With r2SCAN, we obtain for CoSi2 (No. 140) a ΔE_f of -0.2 eV/atom. Experimentally, CoSi2 (Fm-3m) has a formation enthalpy of -24.6 kcal/mol, or -0.356 eV/atom (298 K). Calculations on Ti3Ga5 (No. 47) with r²SCAN+SOC yield a ΔE_f of -0.5 eV/atom. With r2SCAN, we obtain for ordered Mg0.5Cd0.5Se (No. 122) a ΔE_f of -1.1 eV/atom. With SCAN, we obtain for Ga4AsPSb2 (No. 82) (remark: doubtful: it includes the strain energy of another functional's geometry) a ΔE_f of -0.3 eV/atom. Calculations on Ag3Si2 (No. 166) with MS-PBEl yield a ΔE_f of 0.3 eV/atom. With rVV10, we obtain for Mo2ZrS3Te3 (No. 156) a ΔE_f of -0.6 eV/atom. Calculations on Al3GaAs2Sb2 (C2) with r2SCAN yield a ΔE_f of -0.4 eV/atom. Calculations on Al3GaN2P2 (No. 35) with r2SCAN yield a ΔE_f of -0.7 eV/atom. With r²SCAN+SOC, we obtain for RbCa4P2As (P4/mmm) a ΔE_f of -1.1 eV/atom. Calculations on LaSc5N6 (No. 164) with optB88-vdW (remark: doubtful: it includes the strain energy of another functional's geometry) yield a ΔE_f of -2.0 eV/atom. With LDA, we obtain for Sc3As2S (No. 71) a ΔE_f of -1.8 eV/atom. With r2SCAN, we obtain for IrRhIn2 (No. 123) a ΔE_f of -0.3 eV/atom. With SevenNet-l3i5 (machine-learned potential), we obtain for Mo4CuAl3 (No. 156) a ΔE_f of 0.1 eV/atom. Calculations on Sr2CaMgO4 (No. 65) with r2SCAN yield a ΔE_f of -2.8 eV/atom. Calculations on Ti2TaB6 (No. 191) with r²SCAN-L yield a ΔE_f of -0.9 eV/atom. With r2SCAN, we obtain for BaIn2 (No. 194) a ΔE_f of -0.6 eV/atom. Calculations on RuRh3 (No. 47) with r2SCAN yield a ΔE_f of 0.0 eV/atom. With LDA, we obtain for Te3Se5O18 (R3) (remark: doubtful: it includes the strain energy of another functional's geometry) a ΔE_f of -1.0 eV/atom. Calculations on Pd5Cu (No. 189) with HSE06 (remark: doubtful: it includes the strain energy of another functional's geometry) yield a ΔE_f of 0.0 eV/atom. With optPBE-vdW, we obtain for AlSnSbTe4 (No. 160) a ΔE_f of -0.3 eV/atom. With PET-OMAD-S (machine-learned potential), we obtain for B2NP (Pmn21) a ΔE_f of -0.4 eV/atom. With r2SCAN, we obtain for TaTiC (No. 59) a ΔE_f of -0.7 eV/atom. Calculations on AlPSiS (No. 156) with rVV10 yield a ΔE_f of -0.6 eV/atom. With r²SCAN+SOC, we obtain for VNbN2 (No. 25) a ΔE_f of -1.3 eV/atom.